Computed values

[LAK on r2SCAN geometries] amorphous InGaZnO4 (a-InGaZnO4), Ga atom (bonded to 4 O; 3.73 Å from the defect) at an O vacancy holding one H (charge +1; as H on metal; the missing O was bonded to 3 In and 1 Zn; nearest metals Zn at 1.8 Å, In at 2.2 Å, In at 2.3 Å, In at 2.5 Å and Zn at 3.0 Å) (remark: such values missed their lab check; a learned potential made the glass): nuclear quadrupole coupling constant C_Q of ⁷¹Ga = 11.7 MHz
[r2SCAN] amorphous indium gallium zinc oxide with an atomic ratio of In:Ga:Zn = 2:3:1, Ga atom (neighbours O at 1.78, 1.94 and 1.95 Å; H at 1.54 Å; nearest metal Ga at 3.08 Å; 1.54 Å from the defect) at interstitial H (charge -1; as H on metal; nearest metals Ga at 1.5 Å, Ga at 1.9 Å, Ga at 3.1 Å, Ga at 3.6 Å and In at 3.8 Å) (remark: such values missed their lab check; a learned potential made the glass; usually not the lowest form at this charge; includes a lasting rearrangement of the glass): nuclear quadrupole coupling constant C_Q of ⁷¹Ga = -26.1 MHz, EFG tensor asymmetry = 0.88